{"formula": "Al substituting for Co at the Σ3 (112)[1-10] symmetric tilt grain boundary in fluorite CoSi2", "case": "solute coverage 2.89 atoms/nm²", "xc": "r²SCAN", "remark": "the solute changed the boundary's structure", "shortest Al-Co distance [Å]": 2.32, "shortest Al-Si distance [Å]": 2.48, "Bader charge of the Al solute [e]": 1.98, "expansion normal to the boundary, relative to the clean one [Å]": 0.18}